DFT results

GGA-PBEsol predicts that TaW2BC (Pmc21, No. 26) has a density of states within about 0.2 eV of the Fermi level of 0.482 states/eV per atom, a shear modulus (Hill average) of 119.5 GPa, a Young's modulus (Hill average) of 319.2 GPa, a Poisson's ratio (Hill average) of 0.336, a longitudinal speed of sound in a polycrystal of 5.428 km/s and a transverse speed of sound in a polycrystal of 2.698 km/s. r²SCAN+D3(BJ) gives Bi6S4Se2Te3 (Cm, No. 8) (remark: doubtful) a hole mass (harmonic mean over directions) of 0.270 m_e. SevenNet-l3i5 (machine-learned potential) predicts that L12 TiPd3 ((111) plane strained biaxially by +1.2%) has an energy relative to the unstrained cell of 3.448 meV/atom and a mean in-plane stress, positive in tension of 2.945 GPa. HSE gives Cu4Al3 (R3, No. 146) a volume of 13.2 Å³ per atom.